First-principles data

1. CuHfSi2 (P4/nmm): DFT-r2SCAN formation energy -0.47 eV/atom
2. CuCrSe2 (R3m): DFT-r2SCAN net magnetic moment 0.75 μB/atom
3. Sc2BPS6 (R3): evGW0 calculated band gap 3.06 eV
4. Ta2BaKS6 (P-3): DFT-r2SCAN volume 24.4 Å³/atom
5. Cs2NiFeO4 (Cmc21): r2SCAN+rVV10 (remark: the magnetic order is undecided) largest atomic moment 3.35 μB, magnetisation 0.16 T, lead of parallel spins over the best other order -330 meV per magnetic atom
6. BaAgSb (P63/mmc): HSEsol formation energy -0.93 eV/atom
7. PbNaAsTe3 (Cm): r2SCAN+rVV10 net magnetic moment 0.00 μB/atom
8. ReSb2O5 (C2): DFT-PBEsol formation energy -1.30 eV/atom